[SevenNet-0 (machine-learned potential)] Ni₂SbAsO₈ [Imm2]: bulk modulus K = 103 GPa